Relaxed structures from a DFT study of MeOH adsorbed on bare Ni(100)

They can include metastable forms and reference structures, such as a clean host or a free molecule. Learned potentials proposed many of the starting structures, and made any amorphous part.

A slab (CH4Ni64O, net moment 48.1 μB), relaxed in r2SCAN+rVV10 with the first 32 atoms held:
70
Lattice="9.8011 0 0 0 9.8011 0 0 0 22" pbc="T T F"
Ni 1.225 1.225 5
Ni 3.675 1.225 5
Ni 6.126 1.225 5
Ni 8.576 1.225 5
Ni 1.225 3.675 5
Ni 3.675 3.675 5
Ni 6.126 3.675 5
Ni 8.576 3.675 5
Ni 1.225 6.126 5
Ni 3.675 6.126 5
Ni 6.126 6.126 5
Ni 8.576 6.126 5
Ni 1.225 8.576 5
Ni 3.675 8.576 5
Ni 6.126 8.576 5
Ni 8.576 8.576 5
Ni 0 0 6.733
Ni 2.45 0 6.733
Ni 4.901 0 6.733
Ni 7.351 0 6.733
Ni 0 2.45 6.733
Ni 2.45 2.45 6.733
Ni 4.901 2.45 6.733
Ni 7.351 2.45 6.733
Ni 0 4.901 6.733
Ni 2.45 4.901 6.733
Ni 4.901 4.901 6.733
Ni 7.351 4.901 6.733
Ni 0 7.351 6.733
Ni 2.45 7.351 6.733
Ni 4.901 7.351 6.733
Ni 7.351 7.351 6.733
Ni 1.22 1.225 8.49
Ni 3.682 1.224 8.486
Ni 6.13 1.222 8.489
Ni 8.573 1.223 8.489
Ni 1.234 3.686 8.519
Ni 3.665 3.685 8.515
Ni 6.125 3.672 8.492
Ni 8.578 3.673 8.493
Ni 1.235 6.114 8.519
Ni 3.663 6.114 8.516
Ni 6.125 6.13 8.488
Ni 8.578 6.131 8.489
Ni 1.222 8.574 8.495
Ni 3.678 8.574 8.492
Ni 6.127 8.579 8.493
Ni 8.574 8.58 8.492
Ni 2.451 2.42 10.144
Ni -0.001 0.003 10.164
Ni 2.451 0.001 10.162
Ni 4.9 0.001 10.163
Ni 7.351 0.001 10.165
Ni 0.002 2.449 10.16
Ni 4.901 2.447 10.156
Ni 7.351 2.45 10.165
Ni 4.927 4.902 10.15
Ni 7.349 4.902 10.161
Ni 9.77 4.901 10.154
Ni 7.349 7.349 10.163
Ni 2.453 7.377 10.157
Ni 4.901 7.352 10.158
Ni 9.797 7.354 10.159
Ni 2.458 4.914 10.332
O 2.303 4.72 12.339
H 1.882 3.859 12.475
H 4.221 4.064 12.874
H 3.893 5.811 12.992
C 3.484 4.817 13.164
H 3.203 4.703 14.211

A slab (CH4Ni64O, net moment 48.1 μB), relaxed in r2SCAN+rVV10 with the first 32 atoms held:
70
Lattice="9.8011 0 0 0 9.8011 0 0 0 22" pbc="T T F"
Ni 1.225 1.225 5
Ni 3.675 1.225 5
Ni 6.126 1.225 5
Ni 8.576 1.225 5
Ni 1.225 3.675 5
Ni 3.675 3.675 5
Ni 6.126 3.675 5
Ni 8.576 3.675 5
Ni 1.225 6.126 5
Ni 3.675 6.126 5
Ni 6.126 6.126 5
Ni 8.576 6.126 5
Ni 1.225 8.576 5
Ni 3.675 8.576 5
Ni 6.126 8.576 5
Ni 8.576 8.576 5
Ni 0 0 6.733
Ni 2.45 0 6.733
Ni 4.901 0 6.733
Ni 7.351 0 6.733
Ni 0 2.45 6.733
Ni 2.45 2.45 6.733
Ni 4.901 2.45 6.733
Ni 7.351 2.45 6.733
Ni 0 4.901 6.733
Ni 2.45 4.901 6.733
Ni 4.901 4.901 6.733
Ni 7.351 4.901 6.733
Ni 0 7.351 6.733
Ni 2.45 7.351 6.733
Ni 4.901 7.351 6.733
Ni 7.351 7.351 6.733
Ni 1.215 1.214 8.517
Ni 3.673 1.228 8.495
Ni 6.125 1.231 8.489
Ni 8.586 1.215 8.517
Ni 1.232 3.676 8.487
Ni 3.68 3.678 8.492
Ni 6.123 3.679 8.489
Ni 8.571 3.676 8.492
Ni 1.23 6.127 8.489
Ni 3.679 6.123 8.492
Ni 6.122 6.121 8.489
Ni 8.573 6.127 8.492
Ni 1.214 8.588 8.518
Ni 3.673 8.573 8.493
Ni 6.126 8.571 8.488
Ni 8.587 8.587 8.517
Ni 7.32 0.001 10.149
Ni 0 2.48 10.144
Ni 4.902 -0.001 10.163
Ni 2.452 2.455 10.158
Ni 4.903 2.451 10.165
Ni 7.352 2.451 10.16
Ni 0.001 4.9 10.161
Ni 2.45 4.901 10.164
Ni 4.902 4.901 10.167
Ni 7.351 4.901 10.165
Ni 0.003 7.322 10.151
Ni 2.452 7.347 10.159
Ni 7.346 7.349 10.155
Ni 4.902 7.351 10.164
Ni 2.478 9.8 10.161
Ni 0.004 9.796 10.332
O 9.725 0.125 12.346
H 9.165 0.894 12.527
H 0.125 7.974 12.889
H 8.242 8.553 12.906
C 9.277 8.81 13.145
H 9.386 9.057 14.202

A slab (CH4Ni64O, net moment 48.1 μB), relaxed in r2SCAN+rVV10 with the first 32 atoms held:
70
Lattice="9.8011 0 0 0 9.8011 0 0 0 22" pbc="T T F"
Ni 1.225 1.225 5
Ni 3.675 1.225 5
Ni 6.126 1.225 5
Ni 8.576 1.225 5
Ni 1.225 3.675 5
Ni 3.675 3.675 5
Ni 6.126 3.675 5
Ni 8.576 3.675 5
Ni 1.225 6.126 5
Ni 3.675 6.126 5
Ni 6.126 6.126 5
Ni 8.576 6.126 5
Ni 1.225 8.576 5
Ni 3.675 8.576 5
Ni 6.126 8.576 5
Ni 8.576 8.576 5
Ni 0 0 6.733
Ni 2.45 0 6.733
Ni 4.901 0 6.733
Ni 7.351 0 6.733
Ni 0 2.45 6.733
Ni 2.45 2.45 6.733
Ni 4.901 2.45 6.733
Ni 7.351 2.45 6.733
Ni 0 4.901 6.733
Ni 2.45 4.901 6.733
Ni 4.901 4.901 6.733
Ni 7.351 4.901 6.733
Ni 0 7.351 6.733
Ni 2.45 7.351 6.733
Ni 4.901 7.351 6.733
Ni 7.351 7.351 6.733
Ni 1.224 1.221 8.487
Ni 3.677 1.219 8.486
Ni 6.136 1.237 8.518
Ni 8.564 1.238 8.516
Ni 1.224 3.679 8.493
Ni 3.677 3.678 8.493
Ni 6.135 3.666 8.52
Ni 8.565 3.666 8.516
Ni 1.23 6.129 8.489
Ni 3.672 6.128 8.488
Ni 6.121 6.127 8.489
Ni 8.582 6.127 8.486
Ni 1.226 8.574 8.494
Ni 3.674 8.572 8.493
Ni 6.123 8.579 8.496
Ni 8.578 8.579 8.493
Ni 7.351 4.934 10.145
Ni 0.001 0 10.159
Ni 2.449 0.002 10.163
Ni 0.027 2.447 10.15
Ni 2.449 2.449 10.16
Ni 4.869 2.449 10.152
Ni 0.001 4.905 10.155
Ni 2.451 4.901 10.165
Ni 4.902 4.902 10.16
Ni 0 7.35 10.164
Ni 2.45 7.35 10.165
Ni 4.9 7.348 10.165
Ni 7.352 7.351 10.163
Ni 4.896 9.799 10.159
Ni 7.354 9.778 10.159
Ni 7.359 2.437 10.332
O 7.196 2.663 12.335
H 6.665 3.464 12.456
H 9.001 3.59 12.862
H 8.927 1.815 12.989
C 8.38 2.74 13.158
H 8.087 2.817 14.205

A slab (CH4Ni64O, net moment 40.7 μB), relaxed in rev-vdW-DF2 with the first 32 atoms held:
70
Lattice="9.8913 0 0 0 9.8913 0 0 0 22.2024" pbc="T T F"
Ni 1.236 1.236 5.046
Ni 3.709 1.236 5.046
Ni 6.182 1.236 5.046
Ni 8.655 1.236 5.046
Ni 1.236 3.709 5.046
Ni 3.709 3.709 5.046
Ni 6.182 3.709 5.046
Ni 8.655 3.709 5.046
Ni 1.236 6.182 5.046
Ni 3.709 6.182 5.046
Ni 6.182 6.182 5.046
Ni 8.655 6.182 5.046
Ni 1.236 8.655 5.046
Ni 3.709 8.655 5.046
Ni 6.182 8.655 5.046
Ni 8.655 8.655 5.046
Ni 0 0 6.795
Ni 2.473 0 6.795
Ni 4.946 0 6.795
Ni 7.419 0 6.795
Ni 0 2.473 6.795
Ni 2.473 2.473 6.795
Ni 4.946 2.473 6.795
Ni 7.419 2.473 6.795
Ni 0 4.946 6.795
Ni 2.473 4.946 6.795
Ni 4.946 4.946 6.795
Ni 7.419 4.946 6.795
Ni 0 7.419 6.795
Ni 2.473 7.419 6.795
Ni 4.946 7.419 6.795
Ni 7.419 7.419 6.795
Ni 1.235 1.236 8.568
Ni 3.705 1.236 8.56
Ni 6.186 1.236 8.561
Ni 8.655 1.236 8.568
Ni 1.234 3.701 8.556
Ni 3.716 3.718 8.573
Ni 6.174 3.719 8.575
Ni 8.656 3.703 8.559
Ni 1.237 6.182 8.554
Ni 3.72 6.182 8.584
Ni 6.176 6.182 8.579
Ni 8.657 6.182 8.554
Ni 3.716 8.646 8.573
Ni 6.174 8.645 8.575
Ni 1.234 8.663 8.557
Ni 8.656 8.661 8.559
Ni 2.446 4.943 10.239
Ni 7.447 4.944 10.242
Ni 2.446 7.421 10.24
Ni 7.447 7.42 10.243
Ni 4.945 0.021 10.258
Ni 0 2.475 10.26
Ni 2.475 2.475 10.26
Ni 4.945 2.453 10.257
Ni 7.416 2.475 10.261
Ni 0.002 4.947 10.253
Ni 4.958 4.888 10.327
Ni 0.002 7.417 10.253
Ni 4.958 7.476 10.327
Ni 0 9.89 10.261
Ni 2.475 9.889 10.26
Ni 7.416 9.89 10.261
O 4.786 6.182 12.07
H 3.83 6.183 12.305
H 6.665 6.183 12.882
C 5.634 6.184 13.256
H 5.443 5.277 13.845
H 5.443 7.092 13.842

A slab (CH4Ni64O, net moment 40.4 μB), relaxed in vdW-DF2 with the first 32 atoms held:
70
Lattice="10.2343 0 0 0 10.2343 0 0 0 22.9724" pbc="T T F"
Ni 1.279 1.279 5.221
Ni 3.837 1.279 5.221
Ni 6.397 1.279 5.221
Ni 8.955 1.279 5.221
Ni 1.279 3.837 5.221
Ni 3.837 3.837 5.221
Ni 6.397 3.837 5.221
Ni 8.955 3.837 5.221
Ni 1.279 6.397 5.221
Ni 3.837 6.397 5.221
Ni 6.397 6.397 5.221
Ni 8.955 6.397 5.221
Ni 1.279 8.955 5.221
Ni 3.837 8.955 5.221
Ni 6.397 8.955 5.221
Ni 8.955 8.955 5.221
Ni 0 0 7.031
Ni 2.558 0 7.031
Ni 5.118 0 7.031
Ni 7.676 0 7.031
Ni 0 2.558 7.031
Ni 2.558 2.558 7.031
Ni 5.118 2.558 7.031
Ni 7.676 2.558 7.031
Ni 0 5.118 7.031
Ni 2.558 5.118 7.031
Ni 5.118 5.118 7.031
Ni 7.676 5.118 7.031
Ni 0 7.676 7.031
Ni 2.558 7.676 7.031
Ni 5.118 7.676 7.031
Ni 7.676 7.676 7.031
Ni 1.278 1.279 8.866
Ni 3.833 1.279 8.856
Ni 6.401 1.279 8.856
Ni 8.956 1.279 8.866
Ni 1.277 3.829 8.853
Ni 3.845 3.849 8.871
Ni 8.956 3.83 8.855
Ni 6.387 3.851 8.873
Ni 1.281 6.397 8.852
Ni 3.853 6.397 8.893
Ni 6.386 6.397 8.888
Ni 8.956 6.397 8.851
Ni 3.845 8.944 8.871
Ni 6.387 8.943 8.873
Ni 1.277 8.964 8.853
Ni 8.956 8.963 8.855
Ni 5.117 0.027 10.608
Ni 7.673 -0.001 10.61
Ni 5.117 2.532 10.608
Ni 0 2.561 10.61
Ni 2.561 2.56 10.609
Ni 7.673 2.56 10.609
Ni 0.001 5.119 10.602
Ni 2.529 5.112 10.59
Ni 7.706 5.112 10.591
Ni 0.002 7.674 10.602
Ni 2.529 7.681 10.59
Ni 7.707 7.681 10.59
Ni 0 10.232 10.611
Ni 2.561 10.233 10.609
Ni 5.129 5.033 10.688
Ni 5.13 7.76 10.69
O 4.973 6.402 12.554
H 4.035 6.404 12.826
H 6.869 6.403 13.359
C 5.853 6.41 13.746
H 5.665 5.517 14.339
H 5.671 7.316 14.322

A slab (CH4Ni64O, net moment 43.1 μB), relaxed in RPBE with the first 32 atoms held:
70
Lattice="10.0491 0 0 0 10.0491 0 0 0 22.5566" pbc="T T F"
Ni 1.256 1.256 5.127
Ni 3.768 1.256 5.127
Ni 6.281 1.256 5.127
Ni 8.793 1.256 5.127
Ni 1.256 3.768 5.127
Ni 3.768 3.768 5.127
Ni 6.281 3.768 5.127
Ni 8.793 3.768 5.127
Ni 1.256 6.281 5.127
Ni 3.768 6.281 5.127
Ni 6.281 6.281 5.127
Ni 8.793 6.281 5.127
Ni 1.256 8.793 5.127
Ni 3.768 8.793 5.127
Ni 6.281 8.793 5.127
Ni 8.793 8.793 5.127
Ni 0 0 6.903
Ni 2.512 0 6.903
Ni 5.025 0 6.903
Ni 7.537 0 6.903
Ni 0 2.512 6.903
Ni 2.512 2.512 6.903
Ni 5.025 2.512 6.903
Ni 7.537 2.512 6.903
Ni 0 5.025 6.903
Ni 2.512 5.025 6.903
Ni 5.025 5.025 6.903
Ni 7.537 5.025 6.903
Ni 0 7.537 6.903
Ni 2.512 7.537 6.903
Ni 5.025 7.537 6.903
Ni 7.537 7.537 6.903
Ni 1.254 1.259 8.704
Ni 3.764 1.255 8.697
Ni 6.285 1.254 8.696
Ni 8.795 1.257 8.703
Ni 1.255 3.766 8.703
Ni 3.765 3.77 8.697
Ni 6.285 3.77 8.697
Ni 8.796 3.767 8.703
Ni 1.257 6.277 8.696
Ni 3.781 6.291 8.721
Ni 6.269 6.294 8.725
Ni 8.791 6.278 8.699
Ni 1.256 8.798 8.695
Ni 3.781 8.781 8.721
Ni 6.268 8.778 8.724
Ni 8.791 8.796 8.698
Ni 2.511 0 10.41
Ni 5.025 0.029 10.401
Ni 7.537 0.001 10.412
Ni 0 2.512 10.418
Ni 2.515 2.514 10.415
Ni 5.025 2.511 10.406
Ni 7.535 2.511 10.414
Ni 0.002 5.027 10.415
Ni 2.513 5.028 10.413
Ni 5.024 4.994 10.401
Ni 7.54 5.022 10.411
Ni 0.002 7.537 10.409
Ni 2.484 7.536 10.395
Ni 7.566 7.539 10.408
Ni 0 10.047 10.415
Ni 5.032 7.55 10.573
O 4.868 7.284 12.744
H 3.991 6.867 12.819
H 4.203 9.131 13.541
H 5.96 8.789 13.614
C 4.961 8.356 13.725
H 4.847 7.941 14.737
